r2SCAN and HSE06 predicts that α-Gd2NCl3 has a maximum polar-mode LO frequency ωLO of 579 cm⁻¹. r²SCAN predicts that LaAgNb2O7 (I-4m2) has a maximum polar-mode LO frequency ωLO of 889 cm⁻¹.